Computed values

LAK on r2SCAN geometries run on amorphous InGaZnO4 cooled from the melt at 3 K/ps, O atom (bonded to 1 In, 1 Ga and 2 Zn; 2.93 Å from the defect) at interstitial H (charge -1; as H on metal; nearest metals Zn at 1.7 Å, In at 1.8 Å, In at 2.8 Å, Ga at 3.3 Å and Zn at 3.5 Å) (remark: such values missed their lab check; a learned potential made the glass; usually not the lowest form at this charge) finished: oxygen-17 quadrupolar coupling C_Q = -2.50 MHz